YCuSi (P-6m2, #187), neutral antisite Cu on the Y sublattice, 36-atom host supercell by PBEsol (remark: doubtful: it relaxed to a cell whose proportions differ from the given one's by over 8%) → near-Fermi-level density of states (DOS, window half-width ≈ 0.4 eV) 0.585 states/eV per atom
Y5NiPb3 (P6_3/mcm, #193), neutral antisite Pb on the Y sublattice (8-fold site), 36-atom host supercell by r2SCAN → near-Fermi-level density of states (DOS, window half-width ≈ 0.4 eV) 0.607 states/eV per atom
Zr3W3Al2C4 (P-3m1, #164), substitutional Mn on the W site (6-fold site), 1/12 substitution by PBEsol → near-Fermi-level density of states (DOS, window half-width ≈ 0.4 eV) 0.384 states/eV per atom, electron spin polarization in an energy window around EF 8.24 %, total magnetic moment per cell 2.531 μB, largest local magnetic moment (spin contribution) 2.294 μB
Heusler TiCo2Al, substitutional Nb on the Al site, 1/8 substitution by PBEsol → near-Fermi-level density of states (DOS, window half-width ≈ 0.4 eV) 0.650 states/eV per atom, electron spin polarization in an energy window around EF 31.69 %, total magnetic moment per cell 9.698 μB, largest local magnetic moment (spin contribution) 0.700 μB
L12 MnNi3, substitutional In on the Mn site, 1/8 substitution by TM → near-Fermi-level density of states (DOS, window half-width ≈ 0.4 eV) 0.899 states/eV per atom, electron spin polarization in an energy window around EF -2.49 %, total magnetic moment per cell 37.5 μB, largest local magnetic moment (spin contribution) 3.387 μB
Ir8In (I4/mmm), Ni substituting for Ir (next to 2 In and 10 Ir), 1 in 24 by r2SCAN → near-Fermi-level density of states (DOS, window half-width ≈ 0.4 eV) 1.095 states/eV per atom
RhPtGa4 (P4/mmm, #123), substitutional Al on the Ga site, 1/16 substitution by PBEsol → near-Fermi-level density of states (DOS, window half-width ≈ 0.4 eV) 0.443 states/eV per atom
Ba2CuGe3 (Fmmm), neutral Ge vacancy (site 2 of 2), 24-atom cell by PBEsol → near-Fermi-level density of states (DOS, window half-width ≈ 0.4 eV) 0.467 states/eV per atom
VW3Rh8 (C2/m) by HSE06 → near-Fermi-level density of states (DOS, window half-width ≈ 0.4 eV) 0.577 states/eV per atom
WIr3 (Pm-3m) by vdW-DF2 → near-Fermi-level density of states (DOS, window half-width ≈ 0.4 eV) 0.810 states/eV per atom
WMoIrRh (Pmmm, #47), neutral Ir vacancy, 32-atom host supercell by r2SCAN → near-Fermi-level density of states (DOS, window half-width ≈ 0.4 eV) 0.615 states/eV per atom
Ba2CoTaO6 (Fm-3m) by PBEsol → near-Fermi-level density of states (DOS, window half-width ≈ 0.4 eV) 0.171 states/eV per atom
Pt7Sn (Fm-3m, #225), neutral Pt vacancy (next to 12 Pt), 32-atom host supercell by optB88-vdW → near-Fermi-level density of states (DOS, window half-width ≈ 0.4 eV) 1.022 states/eV per atom
Zr5Sb3P (P6_3/mcm, #193), neutral antisite Sb on the Zr sublattice (17-fold site), 36-atom host supercell by mBEEF → near-Fermi-level density of states (DOS, window half-width ≈ 0.4 eV) 0.535 states/eV per atom
FeAl2 (Fd-3m, #227), substitutional Ga on the Al site (14-fold site), 1/16 substitution by BLYP → near-Fermi-level density of states (DOS, window half-width ≈ 0.4 eV) 0.632 states/eV per atom, total magnetic moment per cell 0.001 μB, largest local magnetic moment (spin contribution) 0.009 μB
PtSeTe (P3m1, #156), neutral Te vacancy (site 4 of 4), 36-atom host supercell by TM → near-Fermi-level density of states (DOS, window half-width ≈ 0.4 eV) 0.360 states/eV per atom
NbMoAg2Al4 (Pmm2, #25) by r2SCAN+SOC → near-Fermi-level density of states (DOS, window half-width ≈ 0.4 eV) 0.633 states/eV per atom
HfFeP (Pnma), S substituting for P, 1 in 8 by r2SCAN+SOC → near-Fermi-level density of states (DOS, window half-width ≈ 0.4 eV) 0.608 states/eV per atom
V7Ni (Im-3m, #229), neutral Ni vacancy, 32-atom host supercell by LDA → near-Fermi-level density of states (DOS, window half-width ≈ 0.4 eV) 1.340 states/eV per atom
Ta2VMo3 (R-3m, #166) by HSE06 → near-Fermi-level density of states (DOS, window half-width ≈ 0.4 eV) 0.502 states/eV per atom
WTiC2 (Pmm2), Zr substituting for Ti, 1 in 8 by r2SCAN+SOC → near-Fermi-level density of states (DOS, window half-width ≈ 0.4 eV) 0.657 states/eV per atom
VRu4Si3 (P4/mmm), neutral Si vacancy (site 1 of 3), 32-atom cell by PBEsol → near-Fermi-level density of states (DOS, window half-width ≈ 0.4 eV) 0.380 states/eV per atom, total magnetic moment per cell 0.003 μB, largest local magnetic moment (spin contribution) 0.001 μB
Co3NiMn4 (Im-3m, #229) by LDA → near-Fermi-level density of states (DOS, window half-width ≈ 0.4 eV) 1.063 states/eV per atom, electron spin polarization in an energy window around EF 39.91 %, largest local magnetic moment (spin contribution) 2.841 μB
Au3Cu13 (Amm2, #38), substitutional Pt on the Au site (next to 2 Au and 10 Cu), 1/6 substitution by PBEsol → near-Fermi-level density of states (DOS, window half-width ≈ 0.4 eV) 0.300 states/eV per atom
Mg4Pt4Zn3In (P-43m, #215) by vdW-DF-cx (remark: doubtful) → near-Fermi-level density of states (DOS, window half-width ≈ 0.4 eV) 0.370 states/eV per atom
ordered CaZn2Ga1.5Al0.5 (P-4m2, #115), substitutional Cd on the Zn site (site 2 of 3), 1/16 substitution by HSE06 → near-Fermi-level density of states (DOS, window half-width ≈ 0.4 eV) 0.283 states/eV per atom
TaNi4P2 (P4_2/mnm, #136), neutral Ni vacancy, 28-atom host supercell by SOGGA → near-Fermi-level density of states (DOS, window half-width ≈ 0.4 eV) 0.660 states/eV per atom
ScHf4N5 (R-3m, #166) by r2SCAN+D3(BJ)-ATM+SOC → near-Fermi-level density of states (DOS, window half-width ≈ 0.4 eV) 0.258 states/eV per atom
TiSnPt2Se8 (C2/m, #12), neutral Se vacancy (site 4 of 4), 24-atom host supercell by LDA → near-Fermi-level density of states (DOS, window half-width ≈ 0.4 eV) 0.258 states/eV per atom
NbRuCu4 (F-43m) by HSE06 → near-Fermi-level density of states (DOS, window half-width ≈ 0.4 eV) 0.451 states/eV per atom, Hill shear modulus 46.75 GPa, modulus of elasticity (Hill average) 130.0 GPa, second-order elastic constant C11 328.1 GPa, second-order elastic constant C12 132.0 GPa, second-order elastic constant C44 27.04 GPa
Pd15AuSn4 (P4/mmm, #123), neutral antisite Pd on the Sn sublattice (site 2 of 2), 40-atom host supercell by r2SCAN → near-Fermi-level density of states (DOS, window half-width ≈ 0.4 eV) 0.740 states/eV per atom
C14 Be2W by PBEsol → near-Fermi-level density of states (DOS, window half-width ≈ 0.4 eV) 0.247 states/eV per atom